Computed values

F at the Σ7 (321)[-111] symmetric tilt grain boundary in fcc Cu, one solute atom per 0.96 nm² by r²SCAN (remark: not checked against measurements) → surface segregation energy from a substitutional site in bulk Cu, solute at its most stable site on either fracture surface (negative if bound) -2.75 eV